Simulation summary

Formula, Case, Method, Remark, Ionisation energy [eV]
PtS2 (platinum disulfide), "neutral antisite platinum on the sulfur sublattice in a sheet, 36-atom cell", PBEsol, doubtful, 6.11